Simulation summary

r2SCAN+rVV10 gives a freestanding HfO2 membrane with (-111) faces and 3 cation layers, derived from the monoclinic P21/c polymorph (with 4 H2O taken up on each face per 44 Å² cell) (remark: not checked against measurements) an interlayer relaxation between cation layers 1 and 2 relative to the bulk (numbered from the surface, averaged over both faces) of -0.2 %.
r2SCAN+rVV10 gives a (001)-cut slab of alpha-PbO2-type SnO2 (Pbcn) with 7 cationic layers and vacuum on both sides (indexed on a 4.7 × 5.7 × 5.2 Å cell, bare) (remark: this method missed its lab check) an interlayer relaxation between cation layers 1 and 2 relative to the bulk (numbered from the surface, averaged over both faces) of 0.5 %, an interlayer relaxation between cation layers 2 and 3 relative to the bulk (numbered from the surface, averaged over both faces) of 1.6 % and an interlayer relaxation between cation layers 3 and 4 relative to the bulk (numbered from the surface, averaged over both faces) of -0.2 %.
r2SCAN+rVV10 gives a (100) slab in vacuum with 8 cation layers cleaved from bulk rock-salt AlN (space group Fm-3m) (2×2 cell, with 2 H2O taken up on each face per 32 Å² cell) (remark: not checked against measurements; it may have no barrier to the lower form; only metastable) an interlayer relaxation between cation layers 1 and 2 relative to the bulk (numbered from the surface, averaged over both faces) of 18.9 %, an interlayer relaxation between cation layers 2 and 3 relative to the bulk (numbered from the surface, averaged over both faces) of 0.3 %, an interlayer relaxation between cation layers 3 and 4 relative to the bulk (numbered from the surface, averaged over both faces) of -0.1 % and an interlayer relaxation between cation layers 4 and 5 relative to the bulk (numbered from the surface, averaged over both faces) of 0.0 %.
r2SCAN+rVV10 gives a free-standing (001) slab of polar orthorhombic (Pca21) Hf0.5Zr0.5O2 with 6 cation layers (polar axis c, Hf and Zr in alternate planes, with 2 × (O added as a peroxide) on each face per 26 Å² cell, faces named by its polarization as cut) (remark: not checked against measurements; the film left that phase as it relaxed, and what it became depends on the search) an interlayer relaxation between cation layers 1 and 2 relative to the bulk (numbered from the positive polar surface) of 4.4 %.